Computed values

crystal; system; functional; remark; initial-state O 1s binding-energy shift (relative to its element's mean in the defect-free film) [eV]; initial-state O 1s binding-energy shift (relative to the same atom without the defect) [eV]
amorphous InGaZnO4 of low density (5.24 g/cm³); "O atom (neighbours Ga at 1.75 Å (which has 3 O), Zn at 1.98 Å (5 O), Zn at 2.01 Å (4 O); 3.06 Å from the defect) at an O vacancy (charge +2; the missing O was bonded to 2 Ga and 1 Zn; nearest metals Ga at 2.3 Å, Ga at 2.8 Å, Zn at 3.4 Å and In at 4.0 Å)"; r2SCAN; "not checked against measurements; a learned potential made the glass; without the cell's charged background, about 0.2 eV higher per unit of positive charge; with the core hole its sign may differ"; -0.07; 0.87